compound	system	method	remark	result
clean RuAl(110)	N atom (bonded to H, C and N) of intact adsorbed benzotriazole, at a coverage of 1.00/nm²	RPBE ΔSCF on r2SCAN+rVV10 geometries	not checked against measurements	core-level N 1s binding-energy shift (relative to N bonded to H, C and N in gaseous benzotriazole, after adding the adsorbate-free surface's work function) -2.06 eV
amorphous In-Ga oxide (In:Ga = 1:1)	12 O atoms (those within 4 Å of the defect) at an O vacancy (charge 0; the missing O was bonded to 3 In; nearest metals In at 1.8 Å, In at 2.0 Å, In at 2.0 Å, Ga at 3.2 Å and In at 3.6 Å)	r2SCAN meta-GGA	not checked against measurements; a learned potential made the glass	mean initial-state O 1s core-level shift (CLS) in binding energy vs. the same atoms without the defect 0.09 eV